Simulation summary

Q: What does PBE+U give for Sr4Mn9O17 in C2?
A: The largest spin moment on one atom is 4.400 μB.